DFT results

ScPdGa intermetallic (Pnma), (001)-oriented surface, 7.5 Å slab
functional: r²SCAN+SOC
E<sub>surf</sub>: 1.85 J m⁻²

InHBr (C2/m), (001) surface, 13.4 Å film
functional: optB88-vdW
remark: doubtful: it includes the strain energy of another functional's geometry
E<sub>surf</sub>: 0.18 J m⁻²

CsCO<sub>3</sub> (R-3c), (11-20)-oriented surface, 11.9 Å slab
functional: r²SCAN
E<sub>surf</sub>: 0.16 J m⁻²

Pu<sub>2</sub>Pd<sub>2</sub>In intermetallic (P4/mbm), (100)-oriented surface, 11.1 Å slab
functional: PET-OMat-S (machine-learned potential)
remark: not the ground state
E<sub>surf</sub>: 1.05 J m⁻²

gold chromium telluride (AuCrTe<sub>2</sub>) (R-3m), (10-10)-oriented surface, 5.7 Å slab
functional: r²SCAN
E<sub>surf</sub>: 0.51 J m⁻²

strontium lanthanum silver selenide (SrLaAgSe<sub>3</sub>) (P2<sub>1</sub>/m), (100)-oriented surface, 22.9 Å slab
functional: r²SCAN
E<sub>surf</sub>: 0.73 J m⁻²

LaPdSn<sub>2</sub> intermetallic (Cmcm), (100)-oriented surface, 4.5 Å slab
functional: HSE06
remark: doubtful: it includes the strain energy of another functional's geometry
E<sub>surf</sub>: 0.91 J m⁻²

Cs2AgVS4 (Fddd), (010) surface, 7.0 Å film
functional: LDA
remark: doubtful: it includes the strain energy of another functional's geometry
E<sub>surf</sub>: 0.22 J m⁻²

ordered CuIn<sub>0.5</sub>Al<sub>0.5</sub>SSe (C2), (100)-oriented surface, 11.0 Å slab
functional: r²SCAN+SOC
remark: doubtful: it includes the strain energy of another functional's geometry
E<sub>surf</sub>: 0.94 J m⁻²

Sc<sub>2</sub>Pd<sub>2</sub>Ag intermetallic (P4/mbm), (100)-oriented surface, 11.0 Å slab
functional: r²SCAN+SOC
remark: doubtful: it includes the strain energy of another functional's geometry
E<sub>surf</sub>: 1.49 J m⁻²

CoNi<sub>4</sub> intermetallic (I4/m), (001)-oriented surface, 3.5 Å slab
functional: EAM (force field)
E<sub>surf</sub>: 1.95 J m⁻²

Zr<sub>5</sub>AgIn<sub>4</sub> intermetallic (P4/mmm), (101)-oriented surface, 9.2 Å slab
functional: r²SCAN+rVV10
E<sub>surf</sub>: 1.89 J m⁻²

PdAg<sub>4</sub>Sn intermetallic (C2/m), (010)-oriented surface, 8.5 Å slab
functional: HSE06
remark: doubtful: it includes the strain energy of another functional's geometry
E<sub>surf</sub>: 0.84 J m⁻²

ThPtIn (P-62m), (10-10) surface, 19.5 Å film
functional: HSE03
remark: doubtful: it includes the strain energy of another functional's geometry
E<sub>surf</sub>: 1.50 J m⁻²

Nb2Ni2GeSi (Pmc21), (010) surface, 14.2 Å film
functional: r²SCAN
E<sub>surf</sub>: 2.45 J m⁻²

ordered Mg<sub>0.25</sub>Hg<sub>0.75</sub>Se<sub>0.25</sub>Te<sub>0.75</sub> (R3m), (11-20)-oriented surface, 11.3 Å slab
functional: r²SCAN
E<sub>surf</sub>: 0.20 J m⁻²

LaAu2Ag2 (I4/mmm), (100) surface, 4.0 Å film
functional: PBEsol
E<sub>surf</sub>: 1.14 J m⁻²

BaCrO4 (Cmcm), (001) surface, 7.9 Å film
functional: PET-MAD-S 1.6 (machine-learned potential)
E<sub>surf</sub>: 0.28 J m⁻²

Sc4PdZnGa2 (R-3m, no. 166), (11-20) surface, 7.0-Å-thick slab
functional: r²SCAN
E<sub>surf</sub>: 1.35 J m⁻²

GeS<sub>2</sub> (Fdd2), (100)-oriented surface, 9.2 Å slab
functional: BEEF-vdW
remark: doubtful: it includes the strain energy of another functional's geometry
E<sub>surf</sub>: 0.41 J m⁻²

Ni<sub>6</sub>Zn<sub>8</sub>Ga intermetallic (R-3), (0001)-oriented surface, 9.7 Å slab
functional: SOGGA
remark: doubtful: it includes the strain energy of another functional's geometry
E<sub>surf</sub>: 1.55 J m⁻²

magnesium yttrium cobalt oxide (MgY<sub>2</sub>CoO<sub>6</sub>) (R-3), (11-20)-oriented surface, 8.1 Å slab
functional: PBEsol
E<sub>surf</sub>: 1.27 J m⁻²

aluminum oxide (Al<sub>2</sub>O<sub>3</sub>) (Cmc2<sub>1</sub>), (100)-oriented surface, 14.6 Å slab
functional: r²SCAN
E<sub>surf</sub>: 1.99 J m⁻²
measured: Al2O3 (phase not stated): mean surface energy 0.905 J/m² (polycrystal)

W4Mo5 (I4/mmm), (110) surface, 6.7 Å film
functional: SOGGA
remark: doubtful: it includes the strain energy of another functional's geometry
E<sub>surf</sub>: 3.53 J m⁻²

TiCo intermetallic (Cmcm), (001)-oriented surface, 4.0 Å slab
functional: MEAM (force field)
E<sub>surf</sub>: 2.33 J m⁻²

rubidium beryllium phosphide (Rb<sub>4</sub>BeP<sub>2</sub>) (R-3m), (11-20)-oriented surface, 5.7 Å slab
functional: PBEsol
E<sub>surf</sub>: 0.21 J m⁻²

La<sub>2</sub>NiAgZn intermetallic (P2<sub>1</sub>/m), (001)-oriented surface, 13.8 Å slab
functional: PET-OMat-S (machine-learned potential)
E<sub>surf</sub>: 0.60 J m⁻²

Co<sub>3</sub>Ni<sub>2</sub> intermetallic (R-3m), (10-11)-oriented surface, 4.2 Å slab
functional: MACE-MPA-0 (machine-learned potential)
E<sub>surf</sub>: 2.43 J m⁻²

thallium cadmium bromide (TlCdBr<sub>3</sub>) (Pnma), (010)-oriented surface, 4.1 Å slab
functional: PBEsol
E<sub>surf</sub>: 0.10 J m⁻²

indium rhodium oxide (InRhO<sub>3</sub>) (Pnma), (100)-oriented surface, 10.8 Å slab
functional: MACE-MPA-0+D3(BJ) (machine-learned potential)
E<sub>surf</sub>: 1.45 J m⁻²

Ni2Sn3 (P63/mmc), (0001) surface, 18.5 Å film
functional: r²SCAN
E<sub>surf</sub>: 0.91 J m⁻²

LiBaBi (P4/nmm), (100) surface, 7.5 Å film
functional: WC
remark: doubtful: it includes the strain energy of another functional's geometry
E<sub>surf</sub>: 0.70 J m⁻²